Calculated properties

[DD-PBE0 on HSE06 geometries] diamond cubic Si (space group Fd-3m), Zn on Si's site next to interstitial Ni, charge -1, spin 1/2, about Cs symmetry, nucleus: Si with 4 Si at 2.36 Å, 5.88 Å from the atom with the most spin, mean of 2 alike: site spin magnetisation (Voronoi-cell integration) = 0.020 electrons